Task: estimate the r2SCAN result for Al1 Rh1 Ru1 Ta1 (No. 216).
Answer: formation energy from the elements -0.75 eV/atom